DFT results

Compound  Case  Functional  Remark  Result
α-quartz SiO2(10-10) with 7.6 vicinal silanols per nm²  band of the torsion of OH bonded to Si (mixed with the motion of the slab's own bonds; skeletal bend at Si bonded to four O; 5 modes per cell), supercell cross-section 1.3 nm²  PBEsol  not checked against measurements; less sure, as it couples to atoms that were held; rough, from few k-points  IR intensity per cell summed over both in-plane directions 370 km/mol
4H-silicon carbide  nitrogen at an interstitial site (N_i), 4H polytype, charge state +2, S = 1/2, approximately Cs symmetry  PBEsol on HSE06 geometries  -  total spin population on the C atoms 0.42 electrons; total spin population on the N atoms 0.39 electrons; total spin population on the Si atoms 0.19 electrons
perovskite LaLuO3  (001) film at +1% biaxial strain, space group P21/m, pseudocubic axes a ≤ b, single domain at 0 K and fixed strain  LDA  not checked against measurements  orientationally averaged static dielectric constant 30.4; static out-of-plane permittivity 25.8; a-axis static dielectric constant 29.4; static relative permittivity along the b axis 35.9; static dielectric tensor component ε_cc 25.8
amorphous InGaZnO4  O atom (bonded to 2 In and 2 Ga; 3.82 Å from the defect) at interstitial H (charge +1; as a hydroxyl; nearest metals Zn at 2.2 Å, Zn at 2.4 Å, In at 2.5 Å, Ga at 2.7 Å and Ga at 2.8 Å)  r2SCAN  such values missed their lab check; a learned potential made the glass  ¹⁷O quadrupolar coupling constant C_Q 1.66 MHz; quadrupolar asymmetry parameter η_Q 0.22
aqueous conversion of [MoO3(C2O4)]²⁻ (distorted trigonal bipyramidal, singlet, ligand bound by 2 carboxyl O) to [MoO2(C2O4)(OH)2]²⁻ (octahedral, singlet, ligand bound by 2 carboxyl O)  balanced by liquid water; ligand, in any protonation state: oxalate  ωB97M-V/SMD//B3LYP-D4 with no outer waters  not checked against measurements  change in standard Gibbs free energy at 25 °C 13.5 kJ mol⁻¹
the aqueous conversion of [TaO(C2H4NO2)(OH)2(H2O)] (distorted octahedral, singlet, ligand bound by 1 amine N and 1 carboxyl O) to [Ta(C2H4NO2)(OH)4] (octahedral, singlet, ligand bound by 1 amine N and 1 carboxyl O)  balanced by liquid water; ligand, in any protonation state: glycinate  LC-ωPBE-D3(BJ)/SMD//B3LYP-D4 with no outer waters  not checked against measurements  change in standard Gibbs free energy at 25 °C -10.8 kJ mol⁻¹
aminated m-HfO2(001) (3.8 μ-NH2 nm⁻², 3.8 μ-OH nm⁻²)  C atom (in C2H3O2; bonded to 3 H and C) of reacted acetic acid (split into C2H3O2 (on Hf) and H (on N)), surface coverage 0.95 nm⁻²  HSE06 ΔSCF on r²SCAN+rVV10 geometries  not checked against measurements; the surface is metastable, as it has a lower form; other products may be lower  C 1s binding energy shift relative to C bonded to 3 H and C in gas-phase AcOH -1.87 eV
gaseous AlH(nBu)⁺  singlet, cation of: butylhydridoaluminium  ωB97X-D3(BJ)  -  distance from central Al to ligand H 1.555 Å; distance from central Al to ligand C 1.914 Å; bond angle ∠(C–Al–H) 160 deg
InCl3 on the Si(100)-(2×1):H surface, one H on every dimer atom  coverage 0.85 per nm², reacted: 1 of its Cl on 1 Si, its In on 1 Si, inserted into a surface bond, and in the surface 1 Si-Si bond opened  RPBE-D3//r²SCAN+rVV10  not checked against measurements; counts from the monomer, though the vapour can be largely dimers; other products may be lower  reactive chemisorption energy, gas-phase reference (negative = exothermic) -0.85 eV
0.25 ML O(fcc)/Ir(111)-(2×2)  surface Ir atom (bonded to 9 Ir, and to C of the adsorbate; 1.1 Å below the adsorbate-free surface's top heavy atom) beside intact adsorbed CoCp(CO)2, surface coverage 0.98 nm⁻²  RPBE ΔSCF on r²SCAN+rVV10 geometries  its lab check passed, but had no case like this; partly dissociated, with a bond stretched by over 18%; at best metastable, as a reacted form is lower; a bond of the surface opens  Ir 4f7/2 core-electron binding energy (CEBE) from E_F on a scale anchored to one measured line 60.87 eV; ΔBE(Ir 4f7/2) vs. the substrate peak 0.07 eV
MoOCl2 on Mo(110)  -  rev-vdW-DF2  this method missed its lab check on binding energies; some starts fell apart, so it may be short-lived  adsorption Gibbs free energy ΔG_ads(T, p) at T = 200 °C and p = 10 Pa, harmonic approximation -3.61 eV; adsorption Gibbs free energy ΔG_ads(T, p) at T = 300 °C and p = 10 Pa, harmonic approximation -3.31 eV; adsorption Gibbs free energy ΔG_ads(T, p) at T = 400 °C and p = 10 Pa, harmonic approximation -3.02 eV
gas-phase dissociative electron attachment e⁻ + SiMe2(NC4H8) → SiMe(NC4H8) + CH3⁻  ligand: pyrrolidino  PBE0-D3(BJ)//ωB97X-D3(BJ)  not checked against measurements  thermodynamic energy threshold E_thr at 0 K 2.24 eV
amorphous In-Zn oxide (In:Zn = 1:2)  O atom (bonded to 1 In and 3 Zn; 3.85 Å from the defect) at an O vacancy holding two H (charge +2; as one H on metal and a hydroxyl; the missing O was bonded to 2 In and 2 Zn; nearest metals Zn at 2.0 Å, In at 2.1 Å, In at 2.6 Å, Zn at 3.0 Å and Zn at 3.0 Å)  LAK on r²SCAN geometries  such values missed their lab check; a learned potential made the glass  ¹⁷O quadrupolar coupling constant C_Q 2.95 MHz
CCHCHCHCHC + O → CCHCHCCHC + OH reaction with all species adsorbed on Ru(10-11)  -  r²SCAN+rVV10//rev-vdW-DF2  not checked against measurements  ΔE_rxn (species adsorbed separately) 0.08 eV
OH-terminated amorphous Al2O3 (7.2 OH nm⁻²)  reaction O-H* + WF6 → O-WF5* + HF at a full inhibitor layer of acetic acid (bound by AcOH + OH* → C2H3O2* + H2O; 5.4 per nm²), less one molecule per cell,, cell footprint 1.11 nm², gas pressure set to 10 Pa  transition-state theory on HSE06-D3(BJ)//r²SCAN+rVV10  not checked against measurements; one patch of a glass that a learned potential made; the reference layer relaxed to a lower form; the slab has a lower form; with estimated vibrations  log10(r_net / s⁻¹) per site at 250 °C, competing reactions neglected -13.8; log10(r_net / s⁻¹) per site at 400 °C, competing reactions neglected -10.8; log10(r_net / s⁻¹) per site at 550 °C, competing reactions neglected -9.0
β-Si3N4(0001) surface terminated with 6.0 OH nm⁻² and 6.0 NH nm⁻²  bis(tert-butylimido)bis(dimethylamido)molybdenum adsorbed, simulation cell cross-section 1.50 nm²  optB88-vdW//r²SCAN+rVV10  not checked against measurements; the slab has a lower form  molecular ΔE_ads (negative for binding) -1.31 eV
the reaction Ir(Me-amd)* → Ir(CH3NC(CH2)NCH3)* + H* on Si-terminated IrSi(011) (axes b < a < c)  Me-amd: N,N'-dimethylacetamidinate  optB88-vdW//rev-vdW-DF2  this method puts whole depositions too far uphill  ΔE_rxn (species adsorbed separately) 0.28 eV
gas-phase reaction CoCp(CO)(OH2) → CoCp(OH2) + CO  -  ωB97M(2)//PBE0-D3(BJ)  this method missed its lab check; a ground state's spin is unsure  BDE_298 152.7 kJ mol⁻¹
germanium-I  tin on a lattice site (SnGe), charge state q = 0  HSE06 (partly with r²SCAN force constants) + T-matrix and Boltzmann transport  the same calculation in r2SCAN missed its lab check  defect concentration giving Δκ_L/κ_L,0 = −10% at room temperature 3.5e+19 cm⁻³; defect concentration giving Δκ_L/κ_L,0 = −50% at room temperature 9.2e+20 cm⁻³
gas-phase reaction Ir(Me-amd)(cod) + H2 → IrH(cod) + HMe-amd  Me-amd: N,N'-dimethylacetamidinato, cod: 1,5-cyclooctadiene  PBE0-D3(BJ)  not checked against measurements  heat of reaction at 298 K (ΔH, negative if exothermic) 159.6 kJ mol⁻¹; reaction entropy at 298 K and 1 bar 70 J/(mol K)
wurtzite zinc oxide  oxygen–zinc divacancy (VO–VZn), charge 0, atom: Zn with 4 O at 1.89 to 2.02 Å, 3.1 Å from the defect  PBEsol ΔSCF on r²SCAN geometries  such values missed their lab check, which had only other elements  Zn 2p core-level shift (CLS) referenced to the ideal bulk crystal -0.42 eV
gas-phase dissociation Sn(CH2Ph)Cl3⁺ → Sn(CH2Ph)Cl2⁺ + Cl  -  ωB97M-V//ωB97X-D3(BJ)  not checked against measurements  E_diss at 0 K 2.59 eV
C dangling bond with three Si back bonds near the interface of SiO2 on 4H-SiC{0001} polar faces  0.8 Å into the 4H-SiC from interface 2, the C face, (000-1), of 4H-SiC against SiO2, total charge +1, reaction: among the atoms of C-H + H on an anion, a step that breaks C-H and C-H and forms H-H  HSE06  one path at one site in one model; a more direct path may be much lower; a higher saddle may be missing; this method missed its lab check  ΔE‡ (forward) 2.98 eV; reverse activation energy 0.95 eV
reaction Ti(cyclo[CCHCHCHCHCH])(C6H6)* → Ti(C6H6)* + cyclo[CCHCHCHCHCH]* on Al-terminated γ-TiAl(110)  -  optB88-vdW//rev-vdW-DF2  this method puts whole depositions too far uphill  ΔE_rxn (species adsorbed separately) -0.17 eV